DFT results

compound & symmetry & system & theory & E_vac − EF [eV] \\
\hline
tetragonal Ta₈Ru & I4/mmm, No. 139 & (110) facet, 13.8 Å thin film & rev-vdW-DF2 & 5.01 \\